DFT results

AuAg3Ca2Ge2S8 (space group P2, #3) was studied in r²SCAN, where its atomic volume equals 22.2 Å³ per atom.

Ni6GeTe2 (space group I4mm, #107) was studied in r²SCAN, where its atomic volume equals 14.4 Å³ per atom.